Computed values

rev-vdW-DF2 run on hexagonal AlN (aluminium nitride) in P-6m2, No. 187 finished: G_Hill = 49.91 GPa, Hill-averaged Young's modulus = 129.1 GPa, elastic constant C11 = 405.6 GPa, elastic constant C12 = 276.9 GPa, elastic constant C13 = 32.22 GPa [measured: AlN (P63mc): shear modulus = 130 GPa, Young's modulus = 350 GPa (typical value)]
revPBE+D3(BJ) run on trigonal Te in P3121 (remark: doubtful) finished: G_Hill = 28.94 GPa, Hill-averaged Young's modulus = 71.22 GPa, elastic constant C11 = 68.94 GPa, elastic constant C12 = 13.93 GPa, elastic constant C13 = 39.23 GPa, elastic constant C33 = 98.27 GPa [measured: shear modulus = 16.7 GPa (A8), Young's modulus = 41 GPa, C11 = 34.4 GPa (single crystal), C12 = 9 GPa (single crystal, 293 K, ultrasonic), C13 = 24.9 GPa (single crystal), C33 = 72.2 GPa (single crystal, 295 K, sound velocity)]